{"compound": "wurtzite AgBr", "system": "type: rock salt", "method": "the RPA on a second structure type (on r2SCAN's orbitals)", "relative energy ΔE of the NaCl-type structure (RPA) [meV/atom]": -40}